First-principles data

Within PBEsol, an ordered substitutional alloy with Mn occupying 1/8 of the Al sites in AlN (space group P6_3mc) (wurtzite structure, neutral Al7MnN8 cell of symmetry P3m1, in shear on (10-10) along [-12-10], other stresses relaxed) is found to have a true shear stress τ at γ = 1.4% of 1.19 GPa, a true shear stress τ at γ = 3.5% of 2.96 GPa, a true shear stress τ at γ = 7% of 5.88 GPa, a true shear stress τ at γ = 10.5% of 8.64 GPa, a true shear stress τ at γ = 14% of 10.9 GPa and a true shear stress τ at γ = 17.5% of 12.4 GPa.
An ordered alloy with Ge on 1 of 16 Si sites in Si (space group Fd-3m) (neutral Si15Ge cell of symmetry F-43m, in shear on (111) along [11-2], other stresses relaxed) was studied in r2SCAN, where its true shear stress τ at γ = 35% equals 9.04 GPa, its true shear stress τ at γ = 38.5% equals 9.24 GPa, its true shear stress τ at γ = 42% equals 9.03 GPa and its true shear stress τ at γ = 45.5% equals 8.37 GPa.